Formula	Case	Method	Remark	Result
aqueous oxidation of the Si-Si bond of SiH(OH)-SiH2 in the ring SiH(OH)(SiH2)3 (a cluster model of amorphous silicon) by H2O2	with 3 extra water molecules treated explicitly, 1 mol L⁻¹ etchant, oxidation via a multistep mechanism	r2SCAN-D4/SMD//B3LYP-D4	this method missed its lab check	Gibbs energy barrier at 25 °C (largest rise from the reactants or any minimum reached first) 44.5 kJ/mol; log10 of the Eyring rate per bond in s⁻¹ (25 °C, 1 mol/L of etchant) 5.0
p(2×1)-O/Mo(110) (0.5 ML, threefold hollow)	Cl atom (bonded to Hf, and to 2 Mo of the surface) of intact adsorbed HfCp2Cl2, adsorbed at a surface density of 0.89 × 10¹⁴ per cm²	r2SCAN on r2SCAN+rVV10 geometries	-	Bader charge of Cl (ground state) -0.65 e; Bader charge of Cl (with the core hole, counting its charge) -0.06 e; adsorbate's gain of Bader electrons with the core hole (which overstates the charge transfer) 0.46
Ba,Ta-codoped polar orthorhombic HfO2 (Pca2₁) with 3.12% Ba and 6.25% Ta on the cation sites	zero stress, single Hf29Ta2BaO64 SQS, single domain, axis 1 ∥ long axis, axis 3 ∥ P (fluorite reference)	DFT-PBEsol	not checked against measurements	elastic constant C11 360 GPa; elastic constant C22 378 GPa; elastic constant C33 358 GPa; elastic constant C23 128 GPa; elastic constant C13 109 GPa; elastic constant C12 145 GPa
a-In–Ga–Zn–O with cation ratio In:Ga:Zn = 2:1:2	O atom (bonded to 1 In, 1 Ga and 1 Zn; 2.65 Å from the defect) at an O vacancy holding one H (charge -1; as H on metal; the missing O was bonded to 1 In, 1 Ga and 1 Zn; nearest metals Ga at 1.8 Å, Zn at 1.9 Å, Zn at 2.5 Å, In at 2.7 Å and Ga at 3.6 Å)	DFT-r2SCAN	not checked against measurements; a learned potential made the glass; it may ionize in a larger cell; metals trap two of the electrons, and in HSE06 such forms are almost never as stable as charge +1; without the cell's charged background, about 0.2 eV higher per unit of positive charge; with the core hole its sign may differ	initial-state O 1s binding-energy shift (relative to its element's mean in the defect-free film) -0.01 eV; initial-state O 1s binding-energy shift (relative to the same atom without the defect) -0.09 eV